Formula & Symmetry & Case & Theory & Defect formation enthalpy ΔH_f [eV] \\
\hline
V₃SiN & Cmcm, No. 63 & neutral N vacancy defect, nitrogen chemical potential at its upper limit & DFT-PBEsol & 2.98 \\
HfNa₂Se₃ & C2/m, No. 12 & neutral Se vacancy defect, selenium chemical potential at its upper limit & r²SCAN+rVV10 & 4.45 \\
stannite ZnCu₂SiTe₄ & - & neutral Cu vacancy defect, copper chemical potential at its upper limit & DFT (r2SCAN) & 0.10 \\
SrGa2As2 & P2/m & neutral Ga vacancy, Ga-rich & DFT (r2SCAN) & 2.08 \\
Ga2SeS & P-3m1 & neutral Ga vacancy, Ga-rich & r²SCAN+rVV10 & 2.71 \\
ZrLi₂TeO₆ & R3, No. 146 & neutral O vacancy defect, oxygen chemical potential at its upper limit & hybrid DFT (HSE06) & 2.93 \\
chalcopyrite-type zinc tin antimonide & - & neutral Zn vacancy defect, zinc chemical potential at its upper limit & r²SCAN+rVV10 & 1.22 \\
Bi₂GeS₄ & R3̄m, No. 166 & neutral S vacancy defect, sulfur chemical potential at its upper limit & HSE06+D3 & 1.66 \\
silver orthosilicate & P4₂/n, No. 86 & neutral O vacancy defect, oxygen chemical potential at its upper limit & hybrid DFT (HSE06) & 3.21 \\
PtGeTe & P213 & neutral Te vacancy, Te-rich & r²SCAN+rVV10 & 3.19 \\
double perovskite IrLa₂LiO₆ & - & neutral O vacancy defect, oxygen chemical potential at its upper limit & DFT (r2SCAN) & 3.54 \\
Pd₂Ca₂Si & Fdd2, No. 43 & neutral Ca vacancy defect, calcium chemical potential at its upper limit & DFT (LDA) & 2.31 \\
Y2ScN3 & Immm & neutral N vacancy, N-rich & DFT (r2SCAN) & 2.78 \\
AlGa₂N₃ & Imm2, No. 44 & neutral Ga vacancy defect, gallium chemical potential at its upper limit & DFT (r2SCAN) & 7.42 \\
Tl2Cu2Zr3S8 & C2/m & neutral S vacancy, S-rich & DFT (r2SCAN) & 3.29 \\
Bi2SeS2 & Pnma & neutral Bi vacancy, Bi-rich & r²SCAN+rVV10 & 2.97 \\
Ni₃Fe₂ & I4/mmm, No. 139 & neutral Fe vacancy defect, iron chemical potential at its upper limit & DFT (r2SCAN) & 1.97 \\
half-Heusler SnPtTi & - & neutral Pt vacancy defect, platinum chemical potential at its upper limit & DFT (r2SCAN) & 3.84 \\
Ta₂Ba₂O₇ & Cmcm, No. 63 & neutral O vacancy defect, oxygen chemical potential at its upper limit & DFT (r2SCAN) & 5.91 \\
Bi₃Sb & R3m, No. 160 & neutral Bi vacancy defect, bismuth chemical potential at its upper limit & DFT (r2SCAN) & 1.44 \\
Sb₃AsTe₃ & R3m, No. 160 & neutral Te vacancy defect, tellurium chemical potential at its upper limit & DFT (r2SCAN) & 1.38 \\
Lu2Si2O7 & P43212 & neutral Si vacancy, Si-rich & DFT (r2SCAN) & 13.08 \\
HgMg₂Te₃ & P3m1, No. 156 & neutral Hg vacancy defect, mercury chemical potential at its upper limit & r²SCAN+rVV10 & 1.80 \\
SnBi₂S₄ & R3̄m, No. 166 & neutral S vacancy defect, sulfur chemical potential at its upper limit & HSE06+D3 & 1.78 \\